Computed values

CH3CCHCCH2 adsorbed on Si-terminated PtSi(011) (axes b < a < c) by rev-vdW-DF2 → minimum bond length from adsorbed-species carbon to surface silicon 1.88 angstrom, longest carbon-carbon bond length in the adsorbate 1.51 angstrom